We ran r2SCAN+rVV10 on the reaction Al-O + H2O → Al-OH + H-O of one molecule with one Al-O bond in HfAl2O5 (amorphous) (at a representative 1.77 Å Al–O bond, with the attacked Al coordinated by 4 O, and the leaving O by 2 Al and 1 Hf at 113° and 142° to that bond) (remark: barely checked against measurements; a learned potential made the glass; other bonds change too; probably about 0.2 eV too low, to judge by coupled cluster on molecules; the search is unsure in glasses with a metal; includes the molecule's move from another atom, where it may react more easily; the attacked bond doesn't fully break; a higher saddle may lie on the way) and found that its activation energy relative to the molecule's lowest-energy state next to the bond is 0.88 eV. We ran harmonic transition-state theory on rev-vdW-DF2 on the reaction Al(hfac)(CH3)* → Al(CH3)* + hfac* on Rh(211) (hfac: hexafluoroacetylacetonate) (remark: this method missed its lab check on barriers) and found that its log10 of the forward rate coefficient in s⁻¹ at 200 °C is 0.8, its log10 of the forward rate coefficient in s⁻¹ at 300 °C is 3.1, its log10 of the forward rate coefficient in s⁻¹ at 400 °C is 4.7 and its log10 of the backward rate constant in site⁻¹ s⁻¹ at 300 °C and unit coverages is 8.1. When the reaction [C2F3O2]* + MoO2Cl2 → Cl* + [C2F3O2]MoO2Cl at a full inhibitor layer of CF3COOH (bound by CF3COOH + OH* → C2O2F3* + H2O; 3.4 per nm²) on amorphous SiO2 with 4.1 OH per nm² (1.45 nm² cell, gas at 10 Pa) is calculated with transition-state theory on rev-vdW-DF2//r2SCAN+rVV10 (remark: not checked against measurements; one patch of a glass that a learned potential made; the slab has a lower form; with estimated vibrations), the decadic logarithm of the rate coefficient in s⁻¹ for reaction out of the adsorbed state at 400 °C is -1.4. When cobalt in an interstitial position (Co_i) in cubic STO (Pm-3m, no. 221) is calculated with G0W0@r2SCAN + r2SCAN relaxation energies (remark: a lower state may be missing; less sure for a partly filled d or f shell; the host's gap is unsure; a doubtful quasiparticle; not converged with the cell's size; not checked against measurements), the (2+/+) double donor level above the valence band is 2.73 eV. When indium diffusing by the vacancy mechanism in tetragonal copper dialuminide (CuAl2) (I4/mcm, no. 140) (substitutional on the Al site, paired with V_Al) is calculated with optB86b-vdW on r2SCAN geometries (remark: the same calculation in r2SCAN missed its lab check), the activation energy for diffusion with a frozen-in vacancy concentration is 0.44 eV. We ran rev-vdW-DF2 on an adsorbed palladium cluster of 2 atoms on clean α-Al2O3(0001) (most stable configuration found, no reaction with the surface) (remark: the same calculation in r2SCAN+rVV10 missed its lab check; the flat form isn't level) and found that its energy per atom to break the cluster up completely into isolated adatoms on the surface is 0.34 eV, its E_detach (one atom to an isolated adatom) is 0.69 eV, its excess energy per atom relative to the bulk metal is 2.07 eV and its mean adsorption energy per atom relative to free atoms (positive = exothermic) is 1.96 eV. When the gas-phase dissociation GeCl4(PMe3)⁺ (in loosely held pieces) → GeCl3(PMe3) + Cl⁺ is calculated with ωB97M-V//ωB97X-D3(BJ) (remark: not checked against measurements), the dissociation energy at 0 K is 8.78 eV. We ran r2SCAN+rVV10 on a C atom (bonded to 2 H, C and S) of intact adsorbed EtSH on Co(0001) (clean surface) (adsorbate coverage of 1.19 per nm²) (remark: at best metastable, as a reacted form is lower) and found that its C-H bond distance is 1.09 Å, its C-C bond distance is 1.51 Å, its C-S bond distance is 1.84 Å and its height above the topmost non-hydrogen atom of the adsorbate-free surface is 3.2 Å. We ran harmonic transition-state theory on rev-vdW-DF2 on the reaction AlH(CH3)F* → AlHF* + CH3* on Al/Ir-terminated IrAl(110) (remark: this method missed its lab check on barriers; a bond is so stretched that an adsorbate may be little more than its pieces) and found that its log10 of the forward rate coefficient in s⁻¹ at 200 °C is 2.6, its log10 of the forward rate coefficient in s⁻¹ at 300 °C is 4.3, its log10 of the forward rate coefficient in s⁻¹ at 400 °C is 5.5 and its log10 of the backward rate constant in site⁻¹ s⁻¹ at 300 °C and unit coverages is 5.7. We ran r2SCAN+rVV10 on polar orthorhombic HfO2 (space group 29) with a cation-site Zr fraction of 25% (zero stress, single Hf24Zr8O64 SQS, homogeneous polarization switching via Pbcm, O ions crossing the cation planes) (remark: this method missed its lab check; real films switch at far lower fields) and found that its intrinsic coercive field from the maximum slope of the switching path, forward is 16.5 MV/cm and its theoretical intrinsic coercivity from the steepest slope of the polarization-reversal path, backward is 16.5 MV/cm. When polar orthorhombic (Pca21) ZrO2 with Sr on 6.25% of the cation sites and compensating vacancies on 3.12% of the O sites ((001) film at 0% biaxial strain, one quasi-random Zr30Sr2O62 cell, single domain, axis 1 the long one and 3 along the polarization as counted from fluorite) is calculated with DFT (r2SCAN) (remark: not checked against measurements), the C44 is 80 GPa, the C55 is 67 GPa and the C66 is 93 GPa. When a rearranged form of bare monoclinic HfO2(001), after adsorbing 11.4 HF per nm² (1.05 nm² cell) is calculated with r2SCAN+rVV10 (remark: a rebuilt layer, which a real surface needn't reach), the q_Hf from Bader analysis before modification, averaged over surface Hf that will bond to 2 added F is 2.66 e, the average Bader charge on surface Hf atoms with 2 added F, after surface modification is 2.79 e, the mean Hf–O back-bond length before modification, for back bonds that stay intact, surface Hf bonded to 2 of the added F is 2.116 Å and the average backbond length to O after the modification for surface Hf bound to 2 of the added F (intact backbonds only) is 2.184 Å.